DFT results

- gas-phase dissociation YCl2(NEtMe)⁺ (rearranged) → YCl(NEtMe)⁺ (rearranged) + Cl: ωB97M-V//ωB97X-D3(BJ) (remark: not checked against measurements) dissociation energy D_0 3.25 eV
- gas-phase dissociation 4-MeOC6H4NH2⁻ (in loosely held pieces) → C6H6N⁻ (SMILES Nc1cc[c]cc1) + OCH3, parent molecule: 4-methoxyaniline: ωB97M-V//ωB97X-D3(BJ) (remark: not checked against measurements; the ion is at best metastable) dissociation energy D_0 2.68 eV
- gas-phase dissociation Nb(NMe2)⁻ → Nb + NMe2⁻: ωB97M-V//ωB97X-D3(BJ) (remark: not checked against measurements) dissociation energy D_0 3.47 eV
- gas-phase dissociation MoO2(Me-amd)⁻ → MoO(Me-amd)⁻ + O, Me-amd: N,N'-dimethylacetamidinato: ωB97M-V//ωB97X-D3(BJ) (remark: not checked against measurements; a ground state's spin is unsure) dissociation energy D_0 7.51 eV
- Cl⁻ + Rh(CO)₂ dissociation channel of isolated RhCl(CO)₂⁻: ωB97M-V//ωB97X-D3(BJ) (remark: not checked against measurements) dissociation energy D_0 2.26 eV
- gas-phase dissociation YCl2(OMe)⁺ → YCl(OMe) + Cl⁺: ωB97M-V//ωB97X-D3(BJ) (remark: not checked against measurements) dissociation energy D_0 8.59 eV
- the gas-phase dissociation ReOF5⁻ → ReF5 + O⁻: ωB97M-V//ωB97X-D3(BJ) (remark: not checked against measurements; far from the other functionals) dissociation energy D_0 7.79 eV
- gas-phase dissociation FeCpCl(CO)2⁺ → FeCl(CO)2 + Cp⁺: ωB97M-V//ωB97X-D3(BJ) (remark: not checked against measurements; a ground state's spin is unsure) dissociation energy D_0 3.34 eV
- gas-phase fragmentation of the W(CO)₂(PH₃)⁻ anion to W(CO)(PH₃)⁻ and neutral CO: ωB97M-V//ωB97X-D3(BJ) (remark: not checked against measurements; spin-contaminated) dissociation energy D_0 2.75 eV
- removal of a neutral OH fragment from Zr(OH)₃⁺ in vacuum to leave Zr(OH)₂⁺: ωB97M-V//ωB97X-D3(BJ) (remark: not checked against measurements) dissociation energy D_0 5.47 eV
- gas-phase dissociation CoCl2(py)⁻ → CoCl2⁻ + pyridine, py: pyridine: ωB97M-V//ωB97X-D3(BJ) (remark: not checked against measurements) dissociation energy D_0 0.19 eV
- gas-phase dissociation As(SiMe3)Cl2⁻ → AsCl2 + SiMe3⁻: ωB97M-V//ωB97X-D3(BJ) (remark: not checked against measurements) dissociation energy D_0 3.51 eV
- gas-phase dissociation Ni(CO)2(NMe3)⁻ → Ni(CO)2⁻ + NMe3: ωB97M-V//ωB97X-D3(BJ) (remark: not checked against measurements; the double hybrid and the other functionals disagree; more diffuse functions might bind the anion more; the ion is at best metastable; a dipole-bound anion wouldn't show in this basis) dissociation energy D_0 0.34 eV
- the gas-phase dissociation NiBr(NH2)⁻ → Ni(NH2)⁻ + Br: ωB97M-V//ωB97X-D3(BJ) (remark: not checked against measurements; a ground state's spin is unsure) dissociation energy D_0 4.97 eV
- gas-phase dissociation MoCl2(PMe3)2⁻ → MoCl2(PMe3)⁻ + PMe3: ωB97M-V//ωB97X-D3(BJ) (remark: not checked against measurements; a ground state's spin is unsure) dissociation energy D_0 1.20 eV
- gas-phase dissociation Si(OMe)3(OiPr)⁺ → Si(OMe)3 + OiPr⁺ (rearranged): ωB97M-V//ωB97X-D3(BJ) (remark: not checked against measurements) dissociation energy D_0 1.73 eV